First-principles data

Formula  Theory  As height above the topmost atoms of the clean surface [angstrom]  Δr(As) relative to the lattice site [angstrom]  Shortest d(As–Si) [angstrom]  Bader effective charge of As [e]  max. host atom displacement [angstrom]
substitutional As at the Co site 3.8 Å below the Co/Si-terminated CoSi$_2$(110) surface  rev-vdW-DF2  -3.65  0.14  2.54  -0.96  0.43